DFT results

Q: What does r2SCAN+rVV10 give for SrBa2Sb2 (No. 164)?
A: The centroid of the Ba-projected phonon DOS is 80 cm^-1, the centroid of the Sr-projected phonon DOS is 78 cm^-1 and the centroid of the Sb-projected phonon DOS is 90 cm^-1.

Q: What does r2SCAN give for Cd2Ge2AsP3 (No. 5)?
A: The centroid of the Cd-projected phonon DOS is 100 cm^-1, the centroid of the Ge-projected phonon DOS is 190 cm^-1, the centroid of the As-projected phonon DOS is 178 cm^-1 and the centroid of the P-projected phonon DOS is 293 cm^-1.

Task: estimate the r2SCAN+rVV10 result for PrK2Br5 (No. 62).
Answer: centroid of the K-projected phonon DOS 105 cm^-1, centroid of the Pr-projected phonon DOS 112 cm^-1 and centroid of the Br-projected phonon DOS 96 cm^-1

Task: estimate the r2SCAN result for GaCu2Ba (No. 166).
Answer: centroid of the Ba-projected phonon DOS 68 cm^-1, centroid of the Cu-projected phonon DOS 139 cm^-1 and centroid of the Ga-projected phonon DOS 138 cm^-1

Q: What does r2SCAN give for Al8ZrC7 (No. 166)?
A: The centroid of the Zr-projected phonon DOS is 184 cm^-1, the centroid of the Al-projected phonon DOS is 366 cm^-1 and the centroid of the C-projected phonon DOS is 601 cm^-1.

Task: estimate the r2SCAN result for Sr3Ga3NbSi2O14 (P321).
Answer: centroid of the Sr-projected phonon DOS 132 cm^-1, centroid of the Ga-projected phonon DOS 248 cm^-1, centroid of the Nb-projected phonon DOS 246 cm^-1, centroid of the Si-projected phonon DOS 587 cm^-1 and centroid of the O-projected phonon DOS 467 cm^-1

Task: estimate the r2SCAN result for paracostibite (cobalt sulfoantimonide).
Answer: centroid of the Co-projected phonon DOS 237 cm^-1, centroid of the Sb-projected phonon DOS 152 cm^-1 and centroid of the S-projected phonon DOS 303 cm^-1

Q: What does r2SCAN give for ZrNi4Sn (F-43m)?
A: The centroid of the Zr-projected phonon DOS is 148 cm^-1, the centroid of the Ni-projected phonon DOS is 185 cm^-1 and the centroid of the Sn-projected phonon DOS is 122 cm^-1.